Calculated properties

Na2TaNbO6 (Pmm2), at p = 12 GPa by rSCAN → computed smallest direct gap 2.611 eV